Calculated properties

r2SCAN+rVV10 run on Si(100)-(2×1), with one NH2 and one H on each dimer, and every NH2 on the same side of the row, band of the rock of NH2 bonded to Si (4 modes per cell) at the reacting site before the step N-H* + MoO2Cl2 → N-MoO2Cl* + HCl, 1.2 nm² cell (remark: not checked against measurements; this method's intensities are noisy on Si and Ge, and weak ones by twofold or more) finished: out-of-plane IR intensity per cell = 1.7 km/mol
r2SCAN + harmonic transition-state theory run on copper dialuminide (I4/mcm), H interstitial migration, tunneling neglected, along the fastest direction [001] (remark: not checked against measurements; in at least one functional the barrier is too small to resolve; rough, as the barrier is comparable to kT) finished: log10 diffusivity (m²/s, T = 100 °C) = -7.4, log10 diffusivity (m²/s, T = 400 °C) = -7.4, log10 diffusivity (m²/s, T = 800 °C) = -7.4, diffusion Ea (local Arrhenius slope, 400 °C) = 0.01 eV, base-10 logarithm of the Arrhenius prefactor for diffusion in m²/s at 400 °C = -7.3
r2SCAN run on melt-quenched amorphous InGaZnO4 (quench rate 270 K/ps), O atom (bonded to 1 In, 2 Ga and 1 Zn at 1.91 to 2.25 Å), no defects, quench #5 (remark: such values missed their lab check; a learned potential made the glass; the sign means little, as η is near 1) finished: ¹⁷O quadrupole coupling constant (C_Q) = -2.23 MHz, EFG tensor asymmetry = 0.94
HSE06 run on B1 hafnium(IV) carbide, DFT-r2SCAN optimised crystal structure finished: ρ₀λ product (constant mean free path approximation) = 29.1 ×10⁻¹⁶ Ω m²
optB88-vdW//rev-vdW-DF2 run on loss of one H atom from adsorbed CHCHCHCHCHCH to the Ni(111) surface, leaving CHCHCHCHCHC* and H* (remark: not checked against measurements) finished: reaction energy relative to isolated adsorbed species, without coadsorbate interactions = 0.00 eV
harmonic transition-state theory on r2SCAN+rVV10//rev-vdW-DF2 run on *Al(C2H5)Cl2 → *Al(C2H5)Cl + *Cl on the Al/Co-terminated CoAl(110) facet (remark: the same calculation in rev-vdW-DF2 missed its lab check on barriers; the saddle is mainly another motion than the bond's breaking; the slab's lower magnetic state isn't used) finished: log10(kf/s⁻¹) at 200 °C = 12.6, log10(kf/s⁻¹) at 300 °C = 12.6, log10(kf/s⁻¹) at 400 °C = 12.6, log10 of the site-normalized backward rate constant in s⁻¹ at unit coverages, 300 °C = 6.8, log10 of the reactive sticking probability at 300 °C = 0.0
rev-vdW-DF2 run on adsorbed cyclo[CH(SiH)CHCHCHCH] on the Si-terminated TaSi2(10-12) surface finished: shortest bond between an Si atom of the adsorbate and an Si atom of the surface = 2.45 angstrom, shortest Si-Ta distance (adsorbate Si, surface Ta) = 2.60 angstrom, shortest H-Ta distance (adsorbate H, surface Ta) = 1.88 angstrom, shortest C-Si distance (adsorbate C, surface Si) = 2.04 angstrom, Si–H bond distance in the adsorbate = 1.79 angstrom, Si–C bond distance in the adsorbate = 1.93 angstrom
HSE06 on r2SCAN geometries run on amorphous InGaO_x (In/Ga = 1/2), Ga atom (bonded to 4 O; 2.62 Å from the defect) at interstitial H (charge +1; as a hydroxyl; nearest metals Ga at 2.4 Å, In at 2.5 Å, Ga at 2.6 Å, In at 2.7 Å and Ga at 2.8 Å) (remark: such values missed their lab check; a learned potential made the glass) finished: C_Q(⁷¹Ga) = -13.3 MHz
ωB97X-D3(BJ) run on gaseous Sn(SH), name: (sulfanyl)tin finished: R_Sn–S = 2.393 angstrom
r2SCAN + Boltzmann transport with a constant mean free path run on NiMoP (P-62m), DFT-r2SCAN optimised crystal structure (remark: this method missed its lab check) finished: ordinary Hall coefficient R0 at 295 K in a weak field parallel to a (negative for electron-like carriers) = -5.68 ×10⁻¹⁰ m³/C, low-field ordinary RH (295 K, H ∥ c) = -6.01 ×10⁻¹⁰ m³/C, ordinary ⟨RH⟩ (295 K, B → 0, orientation average) = -5.79 ×10⁻¹⁰ m³/C
scalar-relativistic ωB97M-V run on an isolated pair of neutral Al and Tc atoms, lowest electronic state found, relative to the separate atoms (remark: not checked against measurements) finished: energy relative to the separated atoms at R = 0.5 Å = 1079.9 eV, energy relative to the separated atoms at R = 0.6 Å = 607.3 eV, energy relative to the separated atoms at R = 0.7 Å = 370.8 eV, energy relative to the separated atoms at R = 0.8 Å = 236.8 eV, energy relative to the separated atoms at R = 0.9 Å = 152.7 eV, energy relative to the separated atoms at R = 1 Å = 97.76 eV
PBEsol on r2SCAN+rVV10 geometries run on Gd-substituted rutile TiO2 (16-f.u. supercell, 2 Gd_Ti, 1 oxygen vacancy), lowest-energy config. found, stress = 0, SG P1, ideal rutile axes, a ≤ b (remark: not checked against measurements; the rutile cell is partly reconstructed; the rutile cell can't hold a distortion that may lower it) finished: average Born effective charge of Ti along the a axis = 5.64 e, average Ti Born charge Z* parallel to b = 5.55 e, ⟨Z*cc⟩ of Ti = 6.59 e, average Born effective charge of Gd along the a axis = 4.09 e, average Gd Born charge Z* parallel to b = 4.17 e, ⟨Z*cc⟩ of Gd = 4.89 e
PBEsol run on yttrium-doped Hf0.5Zr0.5O2 in the polar Pca2_1 phase, Y on 6.25% of cation sites with compensating V_O on 1.56% of O sites, (111)-oriented film at -1% epitaxial strain, biaxial, one Hf15Zr15Y2O63 special quasirandom structure, uniform switching through the Pbcm phase, oxygen ions passing through the cation planes (remark: not checked against measurements) finished: activation barrier for ferroelectric switching = 144.2 meV per formula unit, E_reversed − E_initial (dopants fixed in place) = 6.4 meV per formula unit, Ps = ΔP/2 along the c axis = 65.7 μC/cm2
LAK on r2SCAN geometries run on amorphous GaZnO_x (Ga/Zn = 1/2), O atom (bonded to 1 Ga and 2 Zn; 2.98 Å from the defect) at an O vacancy holding two H (charge +2; as one H on metal and a hydroxyl; the missing O was bonded to 2 Ga and 1 Zn; nearest metals Ga at 1.8 Å, Ga at 1.9 Å, Zn at 2.3 Å, Zn at 2.7 Å and Zn at 3.6 Å) (remark: such values missed their lab check; a learned potential made the glass) finished: ¹⁷O quadrupole coupling constant (C_Q) = 4.06 MHz
RPBE//r2SCAN+rVV10 run on initially bare Si0.5Ge0.5(100), with buckled dimers (p(2×2)), after adsorbing 0.8 HF per nm², 1.23 nm^2 surface supercell (remark: one random arrangement of the alloy; r2SCAN+rVV10 missed its lab check on level shifts) finished: shift of the vacuum level from the unmodified surface, relative to the potential deep in the slab = 0.12 eV
optB86b-vdW run on monolayer H-MoTe2 on a polar monolayer of CuInP2S6, √3×√3 on 1×1 cells, rotated by 30°, the polar layer strained to fit, the polar layer's dipole away from H-MoTe2, which lies on its side without the Cu (remark: not checked against measurements) finished: VBM relative to the vacuum level above = -5.047 eV, conduction band edge Ec relative to the vacuum level on the upper side = -4.622 eV
r2SCAN run on non-crystalline In–Ga–Zn oxide with [In]:[Ga]:[Zn] = 2:1:2, O atom (bonded to 1 In, 1 Ga and 1 Zn; 3.11 Å from the defect) at interstitial H (charge -1; as H on metal; nearest metals Zn at 1.6 Å, Zn at 1.7 Å, Ga at 2.8 Å, Zn at 3.3 Å and Ga at 3.3 Å) (remark: not checked against measurements; a learned potential made the glass; usually not the lowest form at this charge; without the cell's charged background, about 0.2 eV higher per unit of positive charge; with the core hole its sign may differ) finished: ΔEB(O 1s, initial state) with respect to the pristine-film O average = 0.27 eV, O 1s binding energy shift without final-state effects, relative to the same atom in the absence of the defect = -0.11 eV
transition-state theory on HSE06-D3(BJ)//r2SCAN+rVV10 run on AlN(0001) with 0.75 ML NH2 + 0.25 ML NH3 on the surface Al atoms, (2,4-dimethylpentadienyl)(ethylcyclopentadienyl)ruthenium adsorbed, 1.00 nm² surface unit cell, gas-phase pressure of 10 Pa (remark: not checked against measurements; crowded by its periodic images; the polar slab has an unscreened field) finished: log10 of the equilibrium fractional coverage of the molecular (non-dissociated) precursor state at 250 °C, ignoring its reactions = -6.6
LDA run on AbA BcB-stacked MoSe2 bilayer at 0° twist, with -2% biaxial strain applied, stacking notation starts at the bottom, capitals mark anions (remark: not checked against measurements) finished: calculated bandgap energy = 1.22 eV
rev-vdW-DF2 run on hafnium iodide (C2/c) (remark: has imaginary modes) finished: minimum Hf-I distance = 2.703 angstrom
r2SCAN run on dinickel silicide (Pnma), V_Si–F complex (remark: not checked against measurements) finished: common logarithm of the vacancy content per matrix atom that puts half of the F in F–vacancy complexes at 100 °C = -29.4, common logarithm of the vacancy content per matrix atom that puts half of the F in F–vacancy complexes at 400 °C = -16.9, common logarithm of the vacancy content per matrix atom that puts half of the F in F–vacancy complexes at 800 °C = -11.1
r2SCAN+rVV10 run on BF3 on chlorinated monoclinic HfO2(-111) with 2.3 terminal and 6.9 bridging Cl per nm², molecular adsorbate, areal density 0.76 nm⁻² (remark: not checked against measurements) finished: adsorption energy (negative if bound) = -0.33 eV
r2SCAN run on Hf0.5Zr0.5O2 in the tetragonal P42/nmc structure with Al replacing 6.25% of the cations, charge-balanced by vacancies on 1.56% of the O sites, in-plane lattice fixed to the polar phase's (111) plane at 0% biaxial strain, most stable orientation of this phase, one Hf15Zr15Al2O63 special quasirandom structure (remark: the same calculation in r2SCAN+rVV10 missed its lab check; the tetragonal cell is distorted, and is tetragonal only on average; functionals disagree widely) finished: orientationally averaged static dielectric constant, clamped cell = 33.3, static εzz at fixed strain, z along the film normal and the fourfold axis at about 55° to z = 30.8, lowest principal clamped static permittivity ε^S = 19.0, intermediate principal static dielectric constant (strain-clamped) = 35.0, largest principal static dielectric constant at fixed strain = 45.9
transition-state theory with Eckart tunneling on r2SCAN-D4//ωB97X-D3(BJ) run on the gas-phase oxygen transfer RhCl(CO)2 + N2O → RhOCl(CO)2 + N2 (remark: the same calculation in ωB97M-V missed its lab check on rates; needs a change of spin, so may be far slower) finished: log10 of the HPL rate coefficient (cm³ molecule⁻¹ s⁻¹) on the singlet PES at 100 °C = -26.7, log10 of the HPL rate coefficient (cm³ molecule⁻¹ s⁻¹) on the singlet PES at 200 °C = -23.8, log10 of the HPL rate coefficient (cm³ molecule⁻¹ s⁻¹) on the singlet PES at 300 °C = -21.9, log10 of the HPL rate coefficient (cm³ molecule⁻¹ s⁻¹) on the singlet PES at 400 °C = -20.5
ωB97M-V//ωB97X-D3(BJ) run on gaseous SnH2Br⁺, cation of: bromodihydridotin finished: GS spin multiplicity = 1
transition-state theory on r2SCAN+rVV10 run on Cu2O(100) with 5.6 bridging OH per nm² (a model of copper's native oxide), reaction butanal → C4H7O* + H* (as an enolate), 1.43 nm² cell, gas at 10 Pa (remark: this method missed its lab check on sticking probabilities; a lower path may exist; with estimated vibrations) finished: log10 of the first-order pre-exponential factor for reaction of the adsorbed species in s⁻¹ at 250 °C = 11.7, log10 of the first-order rate constant for reaction of the adsorbed species, in s⁻¹, at 250 °C = -2.1
CCSD(T)//ωB97X-D3(BJ) run on the gas-phase dissociative ionization e⁻ + ReCl3 → ReCl2 + Cl⁺ + 2 e⁻ (remark: not checked against measurements) finished: thermochemical onset at 0 K = 16.04 eV
rev-vdW-DF2//r2SCAN+rVV10 run on bare Si(001)-2×1 surface, reaction In (adatom) + Si (top layer) → In (top layer) + Si (adatom) (incorporation of an adatom), periodic surface cell, 2.36 nm² (remark: not checked against measurements; includes a change in the dimers' buckling and spins; includes a rearrangement of the surface) finished: ΔE_inc (negative if favourable) = 0.85 eV
PBEsol run on rutile TiO2 with 1 Si for Ti in 8 formula units, (101) film clamped to the lattice of MoO2, space group P1 (remark: not checked against measurements) finished: strain energy relative to the unstrained cell = 100.4 meV per formula unit, mean in-plane stress (positive for tension) = 8.5 GPa, in-plane lattice-mismatch strain via basal parameter a (negative if compressive) = 6.48 %, in-plane epitaxial strain applied through c (positive for tension) = -4.80 %
RPBE run on isolated W adatom on W(110) with 0.25 ML of Zn substituted into the surface layer (remark: the same calculation in r2SCAN+rVV10 missed its lab check on metal adatoms; the added element's arrangement is assumed) finished: energy of adsorption from the free atom (negative for stable adsorption) = -6.393 eV
r2SCAN+rVV10 run on shorted thin-film capacitor of wurtzite-structured AlN(0001) with Co-terminated CoSi2(001) as top and bottom electrodes, 8 cation layers in the film, CoSi2 (CaF2 prototype) strained to the film's in-plane lattice, sharp-interface monodomain model (remark: not checked against measurements) finished: mean out-of-plane polar shift between the cation and anion sublattices in the bulk = 0.59 angstrom
r2SCAN+rVV10 run on a shorted capacitor of wurtzite Al0.67Sc0.33N (0001) between Ti-ended TiN(111) electrodes, 8 cation planes thick, ordered alloy with zigzag chains of the rarer cation, rock-salt TiN strained to fit the film, single domain, with 1/3 N added for each outermost cation at its top interface, polarized away from the top interface, at the interface that the polarization points toward (remark: not checked against measurements; the electrode is strained by up to 5.6%; an interface reacted) finished: areal number density of film Sc to electrode Ti contacts = 25.3 per nm², smallest interatomic separation between film-side Sc and electrode-side Ti = 2.77 angstrom, average Sc(film)–Ti(electrode) contact distance = 3.69 angstrom, areal number density of film Al to electrode Ti contacts = 21.7 per nm², smallest interatomic separation between film-side Al and electrode-side Ti = 3.02 angstrom, average Al(film)–Ti(electrode) contact distance = 3.04 angstrom